Simulation summary

We ran GW (G0W0 from r2SCAN) on PtSnSe in Pca2₁ and found that its computed Eg (direct) is 0.82 eV, its bandgap calculated with spin–orbit coupling (SOC) is 0.58 eV and its computed minimum direct band gap with spin-orbit coupling is 0.84 eV. When Ba₃YIr₂O₉ in P3̄m1 is calculated with DFT-HSE06, the computed Eg (direct) is 0.55 eV.